First-principles data

Formula & Symmetry & Case & Theory & Remark & Result \\
\hline
YNaSn2S4 & P2/m & - & PBEsol & doubtful & electron band mass 0.35 mₑ \\
F$_2$MoOTl & P4/mmm, tetragonal & - & MS0 & doubtful & maximum local spin moment 0.913 Bohr magnetons \\
BiInSnTe$_4$ & - & sheet, +1% uniaxial strain along a shortest lattice vector & PBEsol & - & avg. NN distance r$_{NN}$ 3.000 angstrom; thickness t measured between outermost atomic centres 10.80 angstrom; shortest bond length from Bi to its first coordination sphere 3.015 angstrom; longest Bi bond length in the first coordination shell 3.243 angstrom; in-plane transverse strain -0.391 % \\
BiCsInNa & R3m, rhombohedral & - & LDA & - & calculated minimum direct band gap 0.704 eV \\